VTeSe (P3m1), sheet, 3 layers / DFT (LDA) / magnetic moment 0.14 μ_B/atom